Computed values

When P2Te5 (Fdd2) is calculated with HSE06, the theoretical smallest direct gap is 1.313 eV. We ran r2SCANh on Cs4IrO4 (C2/m) and found that its theoretical E_gap is 1.84 eV. When TaNi5 (F-43m) (uniaxial [111] strain of -2.4%) is calculated with PET-MAD-S 1.6 (machine-learned potential), the elastic strain energy is 6.875 meV per atom and the uniaxial stress σ (positive in tension) is -7.989 GPa. We ran PBEsol on V5Mo2 (I4/mmm) (lattice fixed to that of Ta5Mo2) and found that its lowest zone-centre optic mode frequency (negative when imaginary) is -34.45 1/cm. When BaTaNbO6 (Cm) is calculated with r2SCAN, the average electronic part of the relative permittivity is 3.775 and the n∞ (orientational average) is 1.943. We ran r2SCAN+D3(BJ) on Sr3Ca3Ga4As8 (C2) and found that its heat of formation is -1.05 eV atom⁻¹. We ran r2SCAN+D3(BJ)-ATM on CsTlO2 (R-3m) (-2.25% (0001) biaxial strain) and found that its elastic strain energy is 11.23 meV per atom and its average of the two in-plane principal stresses (tension taken as positive) is -4.572 GPa. We ran r2SCAN on Ga7As6Sb (R3m) (remark: without LO-TO splitting) and found that its highest Γ-point phonon frequency is 277 1/cm. We ran r2SCAN on Au5Ag (P-62m) and found that its DOS near EF (about ±0.2 eV) is 0.268 states/eV per atom. When InTaO4 (I4_1/a) is calculated with LDA (remark: doubtful: it includes the strain energy of another functional's geometry), the heat of formation is -2.63 eV atom⁻¹. We ran LAK on LuTa2Ru3 (P4/mmm) and found that its heat of formation is -0.57 eV atom⁻¹. We ran PBEsol on HfGe2 (Cmcm) (+1% uniaxial strain along [001]) and found that its lowest zone-centre optic mode frequency (negative when imaginary) is 74.31 1/cm. We ran DD-RSH-CAM on GaAl4PAs4 (Imm2) (at a pressure of 6 GPa) and found that its theoretical E_gap is 2.22 eV. When SbNO (Cc) is calculated with HSE06, the cell volume per atom is 20.9 A^3/atom. When Pt4Se7S (P3m1) is calculated with optB88-vdW (remark: doubtful: it includes the strain energy of another functional's geometry), the heat of formation is -0.38 eV atom⁻¹. We ran PBEsol on Zr2WIn (P4/mmm) and found that its cell volume per atom is 19.9 A^3/atom. When Cd4HgS4Te (Imm2) (-1% biaxial strain in the (001) plane) is calculated with LDA, the cell volume per atom is 26.0 A^3/atom. We ran MACE-MPA-0 (machine-learned potential) on MgZnSn2As4 (I-4) and found that its elastic stiffness c44 is 26.45 GPa, its Poisson's ratio (Voigt–Reuss–Hill average) is 0.342, its speed of sound (longitudinal, polycrystalline) is 4.152 km s⁻¹, its polycrystalline transverse sound velocity is 2.033 km s⁻¹ and its Debye characteristic temperature from elastic data is 225.6 K. When MoNiAl (P-6m2) is calculated with r2SCAN (remark: doubtful), the heat of formation is -0.10 eV atom⁻¹. We ran AM05 on delta-Al3Ni2 (P-3m1) and found that its cell volume per atom is 13.5 A^3/atom. When AgScSe2 (R-3m) is calculated with PET-OMat-S (machine-learned potential), the cell volume per atom is 27.0 A^3/atom. When CrB-type CaSi (uniaxial [100] strain of -1%) is calculated with HSE06, the theoretical E_gap is 0.00 eV. We ran MACE-MPA-0+D3(BJ) (machine-learned potential) on In2BiPO8 (Immm) and found that its highest Gamma-point phonon wavenumber of the calculated cell is 735.4 1/cm. When r-BS (R-3m) is calculated with rev-vdW-DF2, the lowest zone-centre optic mode frequency (negative when imaginary) is 203.6 1/cm, the mean κ_lat (T = 300 K) is 137.3 W m-1 K-1, the lattice thermal conductivity perpendicular to the c axis at 300 K is 203.1 W m-1 K-1, the lattice thermal conductivity in the c direction at 300 K is 5.791 W m-1 K-1 and the average κL at 300 K (isotopically pure) is 152.3 W m-1 K-1.